With SevenNet-0 (machine-learned potential), we obtain for Sc2InN (space group R-3m) (+2% uniaxial deformation along [0001]) an energy difference ΔE with respect to the unstrained lattice of 2.874 meV per atom and a uniaxial stress (tension positive) of 2.639 GPa.
With hybrid DFT (HSE06), we obtain for Al5GaP5As (space group Pmm2) (+6.75% shear, axes [001] and [010]) a calculated lowest direct bandgap of 1.907 eV, a harmonic average of the effective mass of holes over crystal directions of 0.326 m_e, an energy difference ΔE with respect to the unstrained lattice of 19.19 meV per atom and a shear stress τ of 4.360 GPa.
Calculations on SnSeTe (space group P3m1) with optB88-vdW yield a DOS within ~0.2 eV of E_F of 0.585 states/eV per atom and a mean carrier speed at the Fermi energy of 6.886 10⁵ m/s.
With DFT (r2SCAN), we obtain for VMoNi8 (space group P4/m) a K_0 of 243 GPa.
With RPA@r2SCAN, we obtain for calcium peroxide (CaO2) (space group I41/amd) a relative energy vs. the I4/mmm polymorph of 797.9 meV per atom.
With DFT (r2SCAN), we obtain for CuSi (space group P63/mmc) a calculated energy gap of 0.0 eV.
With PET-OMat-S (machine-learned potential), we obtain for VMo2 (space group P-3m1) a volume per atom of 15 Å³/atom.
With DFT (r2SCAN), we obtain for Pt3Hg5 (space group Cmmm) a volume per atom of 19 Å³/atom.